Computed values

1. HfNi2Si2(100) surface in I4/mmm, 3.8 Å slab: SevenNet-l3i5 (machine-learned potential) surface energy per unit area 1.63 J m-2
2. ordered Cd0.5Hg0.5S0.5Se0.5(11-20) surface in P3m1, 8.6 Å slab: vdW-DF-cx (remark: doubtful: it includes the strain energy of another functional's geometry) surface energy per unit area 0.35 J m-2
3. B4N2AsP(11-20) surface in R3m, 7.4 Å slab: LDA (remark: doubtful: it includes the strain energy of another functional's geometry) surface energy per unit area 0.36 J m-2
4. In2CTe in R3m, (11-20) surface, 4.0 Å film: PBE surface energy per unit area 0.36 J m-2
5. Zn2SeTe in P3m1, (11-20) surface, 6.2 Å film: PBEsol+U (remark: doubtful: it includes the strain energy of another functional's geometry) surface energy per unit area 0.34 J m-2
6. KCaCO3F in P-6m2, (11-20) surface, 5.1 Å film: MACE-MPA-0 (machine-learned potential) surface energy per unit area 0.45 J m-2
7. ordered In0.25Ga0.25Al0.5N(010) surface in Cm, 8.1 Å slab: PET-MAD-S 1.6+D3(BJ) (machine-learned potential) surface energy per unit area 2.14 J m-2
8. ZnGeN2 in R3m, (11-20) surface, 9.7 Å film: SevenNet-l3i5+D3(BJ) (machine-learned potential) surface energy per unit area 1.51 J m-2
9. bcc Fe(001) surface, 11.2 Å slab: PBE (remark: doubtful: it includes the strain energy of another functional's geometry) surface energy per unit area 2.56 J m-2 [lab value: Fe (Im-3m): mean surface energy = 1.95 J/m² (in ultra high vacuum or helium)]
10. PtCdPb(100) surface in P4/nmm, 14.2 Å slab: SevenNet-l3i5 (machine-learned potential) surface energy per unit area 0.46 J m-2
11. orthorhombic NiGe in Pnma, (100) surface, 8.0 Å film: PBE (remark: doubtful: it includes the strain energy of another functional's geometry) surface energy per unit area 1.65 J m-2
12. Na6SiTe(11-20) surface in P-6m2, 5.3 Å slab: LDA (remark: doubtful: it includes the strain energy of another functional's geometry) surface energy per unit area 0.26 J m-2
13. hcp Y in P63/mmc, (11-20) surface, 5.4 Å film: rev-vdW-DF2 (remark: doubtful: it includes the strain energy of another functional's geometry) surface energy per unit area 1.16 J m-2
14. ThRhGa(10-10) surface in P-62m, 18.4 Å slab: r²SCAN surface energy per unit area 1.52 J m-2
15. HfO2(100) surface in C2/m, 18.9 Å slab: MACE-MPA-0 (machine-learned potential) surface energy per unit area 1.62 J m-2
16. LiAgF2(11-20) surface in P63/mmc, 5.9 Å slab: PET-MAD-S 1.6 (machine-learned potential) surface energy per unit area 0.64 J m-2
17. TiVCo2Si2(100) surface in Pmn21, 7.2 Å slab: PBEsol (remark: doubtful: it includes the strain energy of another functional's geometry) surface energy per unit area 3.09 J m-2
18. YF3 in Pnma, (010) surface, 6.9 Å film: PBE surface energy per unit area 0.34 J m-2
19. NiFe in Pmmn, (100) surface, 7.5 Å film: PET-OMat-S (machine-learned potential) surface energy per unit area 2.39 J m-2
20. Fe2PtPd(110) surface in Pmmm, 8.7 Å slab: PBEsol surface energy per unit area 2.07 J m-2
21. TiAl in C2/m, (001) surface, 4.3 Å film: PET-MAD-S 1.6 (machine-learned potential) surface energy per unit area 2.25 J m-2
22. ordered Zr0.5Ti0.5O2(100) surface in I-4m2, 5.8 Å slab: PBEsol surface energy per unit area 0.79 J m-2
23. MoReS2Te2(110) surface in Imm2, 10.0 Å slab: RPBE (remark: doubtful: it includes the strain energy of another functional's geometry) surface energy per unit area 0.32 J m-2
24. β-Y2Si2O7 in C2/m, (110) surface, 10.7 Å film: PET-OMat-S (machine-learned potential) surface energy per unit area 0.92 J m-2
25. ordered Sr0.2Ca0.8S(11-20) surface in R-3m, 6.1 Å slab: optB88-vdW (remark: doubtful: it includes the strain energy of another functional's geometry) surface energy per unit area 1.20 J m-2
26. InTe(110) surface in Fm-3m, 17.4 Å slab: PBEsol (remark: doubtful) surface energy per unit area 0.43 J m-2
27. LaRhSi3(100) surface in I4mm, 8.5 Å slab: optB88-vdW (remark: doubtful: it includes the strain energy of another functional's geometry) surface energy per unit area 1.26 J m-2
28. NbSiC2(11-20) surface in R3m, 4.8 Å slab: PET-OMAD-S (machine-learned potential) surface energy per unit area 2.00 J m-2
29. ordered Hf0.5Ti0.5N(110) surface in P4/mmm, 11.1 Å slab: PBE surface energy per unit area 1.30 J m-2
30. TiVO4 in Pmn21, (100) surface, 4.4 Å film: PBE surface energy per unit area 1.19 J m-2
31. Zn3GeO4 in R3m, (11-20) surface, 8.5 Å film: PBEsol+D3(BJ) (remark: doubtful: it includes the strain energy of another functional's geometry) surface energy per unit area 0.91 J m-2
32. orthorhombic CaBr2(001) surface, 8.6 Å slab: PBE+D3(BJ) (remark: doubtful: it includes the strain energy of another functional's geometry) surface energy per unit area 0.45 J m-2